DFT results

Randomly placed Ru atoms on Mo sites in Mo (Im-3m) (12.0 per 100 lattice sites) was studied in LDA on PBEsol geometries, where its electronic density of states at the Fermi energy, N(EF) equals 0.84 states/(eV atom).
Atomic site-swapping disorder in cubic ScAl (Pm3̄m, No. 221) (long-range order parameter S = 0.75 (S = 1 fully ordered, S = 0 fully random), ferromagnetic starting moments) was studied in DFT (PBEsol) (remark: relaxed without spin), where its electronic density of states at the Fermi energy, N(EF) equals 0.77 states/(eV atom) and its excess energy per atom over the defect-free crystal equals 0.094 eV per atom.
Within RPBE on rescaled r2SCAN geometries, a freestanding 1.6 nm thick membrane with (110) surface orientation, made of tetragonal ditantalum silicide (I4/mcm, No. 140) (atomic layers: 15, termination: Ta on Si (both surfaces), as-cut outer layer spacing: 0.75 Å) is found to have an electronic density of states at the Fermi energy, N(EF) of 0.753 states/(eV atom).
Mg randomly substituted for Al in tetragonal copper dialuminide (I4/mcm, No. 140) (defect-to-lattice-site ratio 11.9:100, corresponding to 18% of the aluminum positions) was studied in r2SCAN on PBEsol geometries, where its electronic density of states at the Fermi energy, N(EF) equals 0.33 states/(eV atom).
Within LDA on PBEsol geometries, Sb randomly substituted for Al in cubic nickel monoaluminide (Pm3̄m, No. 221) (defect-to-lattice-site ratio 11.8:100, corresponding to 24% of the aluminum positions) (remark: a cell changed shape, which a film might not allow) is found to have an electronic density of states at the Fermi energy, N(EF) of 0.36 states/(eV atom).
A freestanding 1.14 nm thick membrane with (110) surface orientation, made of tetragonal tungsten disilicide (I4/mmm, No. 139) (slab of 5 atomic layers, ordered N adlayer (5.6 atoms/nm²) on the top surface) was studied in RPBE on rescaled r2SCAN geometries, where its DOS(EF) normalised by the number of atoms in the conductor equals 0.553 states/(eV atom).
Co randomly substituted for Al in cubic cobalt aluminide (Pm3̄m, No. 221) (defect site fraction 2.8/100 overall, 6% on Al sites, spin-polarized with FM initial guess) was studied in LDA on PBEsol geometries, where its electronic density of states at the Fermi energy, N(EF) equals 0.58 states/(eV atom).
A freestanding 1.28 nm thick membrane with (100) surface orientation, made of orthorhombic nickel monosilicide (Pnma, No. 62) (20 atomic planes, both surfaces ending in Si 0.87 Å above the adjacent Ni plane as cut, ordered O overlayer adsorbed on the upper surface at a coverage of 5.4 atoms nm⁻²) was studied in r2SCAN meta-GGA, where its DOS(EF) normalised by the number of atoms in the conductor equals 0.295 states/(eV atom).
a-Ni₃₀Al₄₅N₂₅ (from a melt-quench simulation) was studied in r2SCAN on PBEsol geometries (remark: its elements have begun to separate, so it may depend on the cell's size; not fully relaxed; a learned potential made the glass), where its Fermi-level density of states equals 0.29 states/(eV atom).
An isolated [111] wire in vacuum, 2.15 nm in diameter, of cubic scandium trialuminide (Pm3̄m, No. 221) (wire stoichiometry Al₁₁₃Sc₃₈, 151 atoms in the 1D unit cell) was studied in RPBE on rescaled r2SCAN geometries, where its electronic density of states at the Fermi energy, N(EF) equals 0.487 states/(eV atom).
Within r2SCAN meta-GGA, a free-standing 2.9 nm thick (10-11) film of Ti (P63/mmc) (26 atomic layers, both faces Ti-terminated and cut 0.37 Å above the next layer) (remark: magnetic here, unlike the bulk, perhaps spuriously; functionals differ widely on its moments) is found to have an electronic density of states at the Fermi energy, N(EF) of 0.704 states/(eV atom).
Within DFT (PBEsol), I randomly substituted for Cu in cubic copper (Fm3̄m, No. 225) (N_defects/N_sites = 2.9/100) is found to have an electronic density of states at the Fermi energy, N(EF) of 0.30 states/(eV atom).
Within DFT (PBEsol), randomly placed Zr atoms on Al sites in Al (Fm-3m) (5.8 per 100 lattice sites) is found to have an electronic density of states at the Fermi energy, N(EF) of 0.43 states/(eV atom).
A freestanding 3.95 nm thick membrane with (110) surface orientation, made of cubic osmium monosilicide (Pm3̄m, No. 221) (19-atomic-layer-thick film) was studied in RPBE on rescaled r2SCAN geometries, where its electronic density of states at the Fermi energy, N(EF) equals 0.246 states/(eV atom).
An isolated [100] wire in vacuum, 2.05 nm in diameter, of tetragonal tantalum phosphide (I4₁md, No. 109) (wire stoichiometry Ta₃₅P₃₅, 70 atoms in the 1D unit cell) was studied in PBEsol on rescaled r2SCAN geometries (remark: partly reconstructed from the ideal cut), where its electronic density of states at the Fermi energy, N(EF) equals 0.500 states/(eV atom).
A freestanding 1.13 nm thick membrane with (110) surface orientation, made of tetragonal molybdenum disilicide (I4/mmm, No. 139) (slab of 5 atomic layers, ordered Cl adlayer (5.6 atoms/nm²) on the top surface) was studied in r2SCAN meta-GGA, where its DOS(EF) normalised by the number of atoms in the conductor equals 0.391 states/(eV atom).
Within PBEsol on rescaled r2SCAN geometries, a free-standing 0.61 nm diameter [111] nanowire of HfN (Fm-3m) (20 atoms per repeat, as Hf10N10) (remark: partly reconstructed from the ideal cut; another spin state competes) is found to have a smeared DOS at EF (Fermi level inside the gap) of 0.0244 states/(eV atom).
Within RPBE on rescaled r2SCAN geometries, a free-standing 2.27 nm thick (110) film of RuSi (Pm-3m) (11 atomic layers) is found to have an electronic density of states at the Fermi energy, N(EF) of 0.231 states/(eV atom).
a-Ni₅₄Al₃₆N₁₀ (quenched melt, initial moments set parallel) was studied in r2SCAN on PBEsol geometries (remark: this functional tends to overestimate metals' moments; a learned potential made the glass), where its Fermi-level density of states equals 0.51 states/(eV atom).
A freestanding 3.96 nm thick membrane with (0001) surface orientation, made of hexagonal cobalt (P6₃/mmc, No. 194) (20-atomic-layer-thick film) was studied in DFT (PBEsol), where its electronic density of states at the Fermi energy, N(EF) equals 0.853 states/(eV atom).
Nb randomly substituted for Al in cubic ruthenium aluminide (Pm3̄m, No. 221) (defect-to-lattice-site ratio 2.8:100, corresponding to 6% of the aluminum positions) was studied in LDA on PBEsol geometries, where its electronic density of states at the Fermi energy, N(EF) equals 0.77 states/(eV atom).
Within RPBE on rescaled r2SCAN geometries, a freestanding 2.91 nm thick membrane with (101̄0) surface orientation, made of trigonal Cu₂Al₃ (P3̄m1, No. 164) (25 atomic planes, top and bottom surfaces terminated by aluminum) is found to have an electronic density of states at the Fermi energy, N(EF) of 0.321 states/(eV atom).
Within LDA on PBEsol geometries, Nb randomly substituted for Rh in cubic rhodium (Fm3̄m, No. 225) (N_defects/N_sites = 5.8/100) is found to have an electronic density of states at the Fermi energy, N(EF) of 1.2 states/(eV atom).
Rh randomly substituted for Si in orthorhombic rhodium silicide (Pnma, No. 62) (defect-to-lattice-site ratio 12.0:100, corresponding to 24% of the silicon positions) was studied in r2SCAN on PBEsol geometries (remark: the lattice partly rebuilt itself on relaxing; a cell changed shape, which a film might not allow; not fully relaxed), where its electronic density of states at the Fermi energy, N(EF) equals 0.55 states/(eV atom).
Rh randomly substituted for Ti in orthorhombic titanium disilicide (Fddd, No. 70) (defect-to-lattice-site ratio 2.9:100, corresponding to 9% of the titanium positions) was studied in DFT (PBEsol), where its electronic density of states at the Fermi energy, N(EF) equals 0.35 states/(eV atom).